Simulation summary

| crystal | system | theory | remark | result |
|---|---|---|---|---|
| reaction Si2* → 2 Si* on Al-terminated θ-CuAl2(001) | - | harmonic transition-state theory on rev-vdW-DF2 | this method missed its lab check on barriers; an earlier saddle may be higher; no saddle was found on the path | log10 of the forward rate constant in s⁻¹ (200 °C) 11.5; log10 of the forward rate constant in s⁻¹ (300 °C) 11.9; log10 of the forward rate constant in s⁻¹ (400 °C) 12.2; log10 of the backward rate constant in s⁻¹ (300 °C, per site at unit coverages) 6.3 |
| Cp ligand loss from Al(CH3CH(CH2)CH3)2(Cp)* to give Al(CH3CH(CH2)CH3)2* and adsorbed Cp on the Al/Ir-terminated (110) surface of IrAl | - | harmonic transition-state theory on r2SCAN+rVV10//rev-vdW-DF2 | the same calculation in rev-vdW-DF2 missed its lab check on barriers | log10 of the forward rate constant in s⁻¹ (200 °C) 8.6; log10 of the forward rate constant in s⁻¹ (300 °C) 9.5; log10 of the forward rate constant in s⁻¹ (400 °C) 10.1; log10 of the backward rate constant in s⁻¹ (300 °C, per site at unit coverages) 9.1; log10 of the reaction probability per collision from the gas (300 °C) 0.0 |
| the reaction Ru(C2H4)* → Ru* + C2H4* on Ru(10-11) | - | harmonic transition-state theory on RPBE//rev-vdW-DF2 | DFT didn't follow the whole path | log10 of the forward rate constant in s⁻¹ (200 °C) 5.1; log10 of the forward rate constant in s⁻¹ (300 °C) 6.3; log10 of the forward rate constant in s⁻¹ (400 °C) 7.1; log10 of the backward rate constant in s⁻¹ (300 °C, per site at unit coverages) 8.8 |
| the reaction cyclo[C(CH2CH3)(O)CHCCHCH]* + O* → cyclo[C(CH2CH3)(O)CCCHCH]* + OH* on Rh(211) | - | harmonic transition-state theory on optB88-vdW//rev-vdW-DF2 | the same calculation in rev-vdW-DF2 missed its lab check on barriers | log10 of the forward rate constant in s⁻¹ (200 °C, per site at unit coverages) 3.7; log10 of the forward rate constant in s⁻¹ (300 °C, per site at unit coverages) 5.4; log10 of the forward rate constant in s⁻¹ (400 °C, per site at unit coverages) 6.6; log10 of the backward rate constant in s⁻¹ (300 °C, per site at unit coverages) 2.4 |
| the reaction ring-C6* → chain-C6* on Al/Ni-terminated NiAl(110) | chain-C6: a chain of bare carbon atoms, ring-C6: a ring of bare carbon atoms | harmonic transition-state theory on rev-vdW-DF2 | this method missed its lab check on barriers | log10 of the forward rate constant in s⁻¹ (200 °C) 6.7; log10 of the forward rate constant in s⁻¹ (300 °C) 7.9; log10 of the forward rate constant in s⁻¹ (400 °C) 8.8; log10 of the backward rate constant in s⁻¹ (300 °C) -5.5 |
| reaction Ir(EtCp)* + O* → Ir* + cyclo[C(CH2CH3)(O)CHCHCHCH]* on Ir(111) | - | harmonic transition-state theory on rev-vdW-DF2 | this method missed its lab check on barriers; the saddle is only one stage's, and another may be higher; the barrier may be too low, as DFT didn't follow the whole path; DFT didn't follow the whole path | log10 of the forward rate constant in s⁻¹ (200 °C, per site at unit coverages) -13.1; log10 of the forward rate constant in s⁻¹ (300 °C, per site at unit coverages) -8.9; log10 of the forward rate constant in s⁻¹ (400 °C, per site at unit coverages) -5.9; log10 of the backward rate constant in s⁻¹ (300 °C, per site at unit coverages) 2.5 |
| surface reaction AlH$_{2}$_ads → AlH_ads + H_ads on single-crystal W(110) | - | harmonic transition-state theory on RPBE//rev-vdW-DF2 | - | log10 of the forward rate constant in s⁻¹ (200 °C) 12.5; log10 of the forward rate constant in s⁻¹ (300 °C) 12.6; log10 of the forward rate constant in s⁻¹ (400 °C) 12.7; log10 of the backward rate constant in s⁻¹ (300 °C, per site at unit coverages) 12.2 |
| the reaction Ti(N(CH3)2)* → Ti* + N(CH3)2* on Si-terminated C49-TiSi2(021) (axes a < c < b) | - | harmonic transition-state theory on r2SCAN+rVV10//rev-vdW-DF2 | the same calculation in rev-vdW-DF2 missed its lab check on barriers | log10 of the forward rate constant in s⁻¹ (200 °C) -3.1; log10 of the forward rate constant in s⁻¹ (300 °C) -0.5; log10 of the forward rate constant in s⁻¹ (400 °C) 1.2; log10 of the backward rate constant in s⁻¹ (300 °C, per site at unit coverages) 3.5 |